Computed values

r²SCAN gives LaMo5 intermetallic in P4/mmm a density of states within about 0.2 eV of the Fermi energy of 0.958 states/eV per atom.